formula & symmetry & system & functional & remark & result \\
\hline
AsTe₂ & - & (0001) thin film, about 11 Å thick, with S for the outermost Te & LDA & doubtful & DOS near E_F (about ±0.2 eV) 0.427 states/eV per atom \\
cubic Sr₂PdAg (110) & Fm3̄m & 10.6 Å film & HISS & - & DOS near E_F (about ±0.2 eV) 0.407 states/eV per atom \\
Ti4IrAu & P4/mmm & (110) surface, 6.4 Å film & HSE06 & - & DOS near E_F (about ±0.2 eV) 0.648 states/eV per atom \\
tetragonal YRu₄P₂ (001) & P4₂/mnm & 7.5 Å film & r2SCAN-L & - & DOS near E_F (about ±0.2 eV) 1.056 states/eV per atom \\
tetragonal CaHfIr (100) & P4/nmm & 6.7 Å film & r2SCAN & - & DOS near E_F (about ±0.2 eV) 1.032 states/eV per atom \\
orthorhombic V₂MoSi (110) & Ama2 & 3.8 Å film & r2SCAN & - & DOS near E_F (about ±0.2 eV) 0.976 states/eV per atom \\
K2VBr6 & Fm-3m & - & r2SCAN+SOC & doubtful: the run may have ended in a false, metastable or unconverged electronic or spin state & DOS near E_F (about ±0.2 eV) 0.703 states/eV per atom \\
tetragonal Zr₄PdAu (110) & P4/mmm & 4.7 Å film & PBEsol & - & DOS near E_F (about ±0.2 eV) 1.365 states/eV per atom \\
monoclinic NbMoS₃Se & Pm & atomically thin sheet, 4 layers & HSE03 & - & DOS near E_F (about ±0.2 eV) 0.403 states/eV per atom \\
monoclinic NbV₂Ga₂ & C2/m & - & HSE06 & - & DOS near E_F (about ±0.2 eV) 0.378 states/eV per atom \\
OsAl & - & (110) thin film, about 11 Å thick, with Fe for the outermost Os & WC & - & DOS near E_F (about ±0.2 eV) 0.838 states/eV per atom; spin polarization near the Fermi level -29.48 %; largest atomic spin magnetic moment 2.245 μB \\
La2AsSb & - & (110) film, about 9 Å thick ({100} on the underlying cubic axes) & r2SCAN & - & DOS near E_F (about ±0.2 eV) 0.060 states/eV per atom \\